| crystal | symmetry | case | method | remark | highest zone-center phonon frequency [cm⁻¹] |
|---|---|---|---|---|---|
| fluorite-type Al2Cu | Fm-3m | +3% biaxial strain in the (001) plane | EAM (force field) | without LO-TO splitting | 334 |
| monoclinic Si₂GeO₆ | C2 | -1.6% isotropic strain within the (010) plane | MACE-MPA-0 (machine-learned potential) | without LO-TO splitting | 1080 |